formula & functional & result \\
\hline
Pbcm PbO(100) on Pnma GeSe(100) & r2SCAN+rVV10 with HSE06 band edges & valence band discontinuity ΔE$_v$ (positive if higher in PbO) -0.727 eV; conduction band discontinuity ΔE$_c$ (positive if higher in PbO) 0.840 eV \\
PbSe (111) on a MgAl$_2$Se$_4$ (0001) substrate & r2SCAN+rVV10 with HSE06 band edges & valence band discontinuity ΔE$_v$ (positive if higher in PbSe) 1.42 eV; conduction band discontinuity ΔE$_c$ (positive if higher in PbSe) -0.227 eV \\
F-43m InP(100) on P63/mmc CuAlO2(10-10) & r2SCAN+rVV10 with HSE06 band edges & valence band discontinuity ΔE$_v$ (positive if higher in InP) 1.90 eV; conduction band discontinuity ΔE$_c$ (positive if higher in InP) -0.224 eV \\
K$_2$O (111) on a Si (110) substrate, coincidence cell 2 & r2SCAN+rVV10 with HSE06 band edges & valence band discontinuity ΔE$_v$ (positive if higher in K$_2$O) -0.137 eV; conduction band discontinuity ΔE$_c$ (positive if higher in K$_2$O) 1.96 eV \\
I41/amd YPO4(100) on R-3m NaYS2(0001) & r2SCAN+rVV10 with HSE06 band edges & valence band discontinuity ΔE$_v$ (positive if higher in YPO$_4$) -4.49 eV; conduction band discontinuity ΔE$_c$ (positive if higher in YPO$_4$) 0.201 eV \\
SrMg$_2$Bi$_2$ (10$\bar{1}$1) on a Zr$_3$GeO$_8$ (101) substrate, coincidence cell 2 & r2SCAN+rVV10 with HSE06 band edges & valence band discontinuity ΔE$_v$ (positive if higher in SrMg$_2$Bi$_2$) 4.70 eV; conduction band discontinuity ΔE$_c$ (positive if higher in SrMg$_2$Bi$_2$) -0.451 eV \\
Ba$_2$ZnN$_2$ (101) on a BiSe$_2$ (10$\bar{1}$) substrate & r2SCAN+rVV10 with HSE06 band edges & valence band discontinuity ΔE$_v$ (positive if higher in Ba$_2$ZnN$_2$) 0.752 eV; conduction band discontinuity ΔE$_c$ (positive if higher in Ba$_2$ZnN$_2$) 0.991 eV \\
F-43m ZnS(100) on F-43m AlP(100), fit 2 & r2SCAN+rVV10 with HSE06 band edges & valence band discontinuity ΔE$_v$ (positive if higher in ZnS) -0.198 eV; conduction band discontinuity ΔE$_c$ (positive if higher in ZnS) 0.940 eV \\